Calculated properties

Compound; Space group; Theory; Volume per atom [Å³ per atom]
MnCr3Pt12; Im-3m; r²SCAN; 14.8